Simulation summary

DFT-HSE06 gives LaYSe4 [C2/m] (remark: doubtful: the cell and its end members may not have kept one structure) a mixing enthalpy with respect to C2/m LaSe2 and C2/m YSe2 of 8.308 meV atom⁻¹.